First-principles data

DFT (PBEsol) run on Ge2SSe (space group Cm), neutral S vacancy (site 3 of 4), 48-atom cell finished: average outward relaxation of the first-neighbor shell around the defect = -0.104 angstrom, maximum atomic displacement in the host lattice = 0.148 angstrom
hybrid DFT (HSE06) run on Rh4PtAl5(110) slab (space group #123), 6.2-Å-thick slab (remark: doubtful: it includes the strain energy of another functional's geometry) finished: surface energy γ = 1.91 J/m2
DFT (PBEsol) run on Ti6Ni7(10-11) slab (space group #166), 8.1-Å-thick slab finished: net magnetic moment μ = 0.12 μ_B/atom
PET-OMAD-S (machine-learned potential) run on Y6PSe3S2 (space group #12), neutral Se-on-S antisite, vs. pure elements, 36 atoms/cell finished: defect formation enthalpy ΔHf = 0.63 eV
r2SCAN+rVV10 run on wolframite-type gallium tantalate, Ca at the Ga position, substituted fraction x = 1/4 finished: M_tot per cell = 1 Bohr magnetons, largest single-site spin moment (m_max) = 0.177 Bohr magnetons
PET-OMat-S (machine-learned potential) run on BaCrNiAs2 (space group I-4m2), neutral Cr-on-As antisite, 25-atom cell, from the pure elements finished: defect formation enthalpy ΔHf = 3.75 eV
rVV10 run on Hf3Sn2S7Se3 (space group #156), As at the Se position (site 3 of 3), substituted fraction x = 1/9 (remark: doubtful: the moment doesn't fit the electron count, so bands are partly filled on this k-mesh) finished: M_tot per cell = 0.750 Bohr magnetons, largest single-site spin moment (m_max) = 0.152 Bohr magnetons
v2-sregTM run on Co8PdPtNi4 (space group #6) finished: net magnetic moment μ = 1.24 μ_B/atom
DFT (PBEsol) run on WPd3, (100) film, about 9 Å thick ({0001} on the underlying hexagonal axes), with Ni for the outermost Pd finished: density of states within about 0.2 eV of the Fermi energy = 0.933 states/eV per atom
DFT (r2SCAN) run on Li4Sr4BiSb3 (space group #107) finished: V/N = 28.2 Å^3/atom
DFT (r2SCAN) run on AlB2-type yttrium diboride(10-11) slab (space group #191), 20.5-Å-thick slab finished: work function φ = 3.20 eV
WC run on α-BaZrP2O8 (space group C2/m), F substituting for O (site 3 of 3), 1 in 24 finished: M_tot per cell = 1 Bohr magnetons, largest single-site spin moment (m_max) = 0.652 Bohr magnetons
vdW-DF2 run on K2VBr6 (space group C2/m) finished: calculated Eg = 0.00 eV
DFT (PBEsol) run on Y2HfRh2 (space group #127) finished: formation energy per atom = -0.65 eV/atom
hybrid DFT (HSE06) run on MgMnTeO6 (space group #149), neutral Te self-interstitial, 27-atom supercell (remark: not the ground state) finished: calculated largest eigenvalue gap in the neighborhood of the Fermi level = 0.603 eV, calculated electronic gap between occupied and empty levels = 0.552 eV, M_tot per cell = 7 Bohr magnetons, largest single-site spin moment (m_max) = 2.554 Bohr magnetons
r2SCAN-L run on HfMoSb (space group #139), neutral Hf-on-Mo antisite, vs. pure elements, 30 atoms/cell (remark: doubtful: it includes the strain energy of another functional's geometry) finished: defect formation enthalpy ΔHf = 0.44 eV